With GGA-PBEsol, we obtain for Ti-site co-substituted BaTiO3 perovskite (1 Y + 1 Ta, 8-f.u. cell) (most stable configuration found, fully relaxed, monoclinic Cm, pseudocubic a ≤ b ≤ c) (remark: not checked against measurements) a lattice parameter a of 4.026 Å, a lattice parameter b of 4.026 Å, a lattice constant c of 4.131 Å, a formula unit volume Vfu of 66.95 Å³, an average M–X–M angle between connected octahedra of 171.6 ° and a largest absolute difference between a cell angle and 90° of 0.2 °.
With GGA-PBEsol, we obtain for CdTe (No. 216) a lattice parameter a of 6.489 Å. In experiments on it, a = 6.48 Å (β, cubic).
Calculations on polar Pca2₁ ZrO2 containing Tm on 18.8% of cation sites together with compensating O-site vacancies on 4.69% of O sites (no applied stress, one SQS realization with cell contents Zr26Tm6O61) with r²SCAN+rVV10 (remark: not checked against measurements; the polar phase is strongly distorted) yield a lattice parameter a of 5.232 Å, a lattice constant b of 5.129 Å and a c of 5.141 Å.
With r²SCAN, we obtain for MgHg2 (I4/mmm) a lattice parameter a of 3.864 Å and a lattice constant c of 8.736 Å. Experiment gives it a = 3.83, c = 8.781 Å (C11b).
Calculations on polar orthorhombic (Pca21) HfO2 with Se on 6.25% of the anion sites (fully relaxed Hf32O60Se4 supercell) with GGA-PBEsol (remark: not checked against measurements) yield a lattice parameter a of 5.291 Å, a lattice constant b of 5.121 Å and a c of 5.104 Å.
Calculations on carbon-doped Hf0.5Zr0.5O2 in the polar Pca2_1 phase, C on 6.25% of cation sites (no applied stress, one SQS realization with cell contents Hf15Zr15C2O64) with DFT-LDA (remark: not checked against measurements) yield a lattice parameter a of 5.191 Å, a lattice constant b of 5.006 Å and a c of 5.015 Å.
Calculations on perovskite SrTiO3 with 2 substitutional Y_Sr and 1 V_Sr in 8 formula units (lowest arrangement found, stress-free, space group Pmm2, pseudocubic axes a ≤ b ≤ c) with r²SCAN+rVV10 (remark: not checked against measurements) yield a lattice parameter a of 3.836 Å, a lattice parameter b of 3.837 Å, a lattice constant c of 3.976 Å, a formula unit volume Vfu of 58.52 Å³ and an average M–X–M angle between connected octahedra of 160.5 °.
With RPBE, we obtain for Ta (No. 229) a lattice parameter a of 3.3394 Å. In the lab, Ta (Im-3m) shows a = 3.303 Å (bcc, bulk).
Calculations on layered hexagonal Al0.75Sc0.25N alloyed with La (16.7% of the cation sublattice), flat layers imposed (film constrained in plane to the (0001) net of the wurtzite phase, equibiaxial strain 0%, alloy modeled by one Al28Sc12La8N48 SQS) with DFT-LDA (remark: not checked against measurements) yield a lattice parameter a of 3.340 Å and a c of 4.764 Å.
With GGA-PBEsol, we obtain for w-GaN:Sc with Sc at 25% of cation sites ((0001) film, biaxial strain ε = -2%, one quasi-random cation arrangement in a Ga36Sc12N48 cell) (remark: not checked against measurements) a lattice parameter a of 3.203 Å and a c of 5.289 Å.
With r²SCAN+rVV10, we obtain for layered hexagonal GaN alloyed with Y (33.3% of the cation sublattice), flat layers imposed (film constrained in plane to the (0001) net of the wurtzite phase, equibiaxial strain +1%, alloy modeled by one Ga32Y16N48 SQS) (remark: not checked against measurements) a lattice parameter a of 3.432 Å and a c of 5.061 Å.
Calculations on La2Rh7 (No. 166) with r²SCAN yield a unit-cell parameter a referred to hexagonal axes of 5.303 Å and a c-axis length of the hexagonal unit cell of 39.527 Å.
With DFT-LDA, we obtain for perovskite SrTiO3 with 2 substitutional Ta_Ti and 1 V_Sr in 8 formula units (lowest-energy configuration found, zero stress, space group P2, pseudocubic axes with a ≤ b ≤ c) (remark: not checked against measurements) a lattice parameter a of 3.849 Å, a lattice parameter b of 3.856 Å, a lattice constant c of 3.912 Å, a formula unit volume Vfu of 58.05 Å³, an average M–X–M angle between connected octahedra of 168.9 ° and a largest absolute difference between a cell angle and 90° of 0.2 °.
With r²SCAN+rVV10, we obtain for w-AlN:Lu with Lu at 16.7% of cation sites ((0001) film, biaxial strain ε = +1%, one quasi-random cation arrangement in an Al40Lu8N48 cell) (remark: not checked against measurements) a lattice parameter a of 3.239 Å and a c of 5.004 Å.
Calculations on polar orthorhombic (Pca21) HfO2 ((101) film at 0% biaxial strain) with r²SCAN (remark: not checked against measurements) yield a lattice parameter a of 5.246 Å, a lattice constant b of 5.030 Å and a c of 5.059 Å.
With DFT-LDA, we obtain for GaN:Li,Zr (2.08 and 4.17 cat%, respectively), layered hexagonal structure with the layers fixed flat (no applied stress, one SQS realization with cell contents Ga45Zr2LiN48) (remark: not checked against measurements) a lattice parameter a of 3.298 Å and a c of 4.667 Å.
Calculations on perovskite SrHfO3 with 1 Ca for Hf and 1 O vacancy in 8 formula units (lowest arrangement found, stress-free, space group P1, pseudocubic axes a ≤ b ≤ c) with DFT-LDA (remark: not checked against measurements) yield a lattice parameter a of 4.042 Å, a lattice parameter b of 4.060 Å, a lattice constant c of 4.061 Å, a formula unit volume Vfu of 66.64 Å³, an average M–X–M angle between connected octahedra of 154.6 ° and a largest absolute difference between a cell angle and 90° of 0.6 °.
With r²SCAN, we obtain for wurtzite-type GaN with zinc substituted on 8.33% and titanium on 8.33% of the cation sites ((0001) film, biaxial strain ε = -2%, one quasi-random cation arrangement in a Ga40Zn4Ti4N48 cell) (remark: not checked against measurements) a lattice parameter a of 3.139 Å and a c of 5.246 Å.
With r²SCAN+rVV10, we obtain for the 180° (100) domain wall of tetragonal Pb0.667Sr0.333TiO3 (random solid solution, one 180-site model) an a (single domain) of 3.897 Å and a c-axis lattice constant of the single-domain state of 4.032 Å.
Calculations on wurtzite AlN with Mg on 12.5% of the cation sites and Zr on 12.5% of the cation sites (stress-free, one quasi-random Al36Mg6Zr6N48 cell) with r²SCAN (remark: not checked against measurements) yield a lattice parameter a of 3.218 Å and a c of 5.014 Å.
Calculations on layered hexagonal (flat-constrained) AlN anion-doped with O on 12.5% of anion sites and charge-compensated by vacancies on 4.17% of cation sites (fully relaxed Al46N42O6 supercell) with r²SCAN+rVV10 (remark: not checked against measurements) yield a lattice parameter a of 3.289 Å and a c of 4.112 Å.
With r²SCAN, we obtain for NaTl (No. 63) (unit cell chosen so that a > b > c) a lattice parameter a of 9.579 Å, a lattice parameter b of 7.944 Å and a lattice constant c of 6.184 Å.
Calculations on L12 ZrRh3 (Pm-3m) with RPBE yield a lattice parameter a of 3.981 Å. Experiment gives it a = 3.887 Å (Cu3Au-type, rhodium-rich limit of homogeneity range).
With DFT-LDA, we obtain for w-Al0.75Sc0.25N:La with La at 8.33% of cation sites ((0001) film, biaxial strain ε = +2%, one quasi-random cation arrangement in an Al32Sc12La4N48 cell) (remark: not checked against measurements) a lattice parameter a of 3.337 Å and a c of 4.906 Å.